Task: estimate the MACE-MPA-0 (machine-learned potential) result for Li2TaNbO6 [Fm-3m, cubic].
Answer: cell volume per atom 12.6 A^3/atom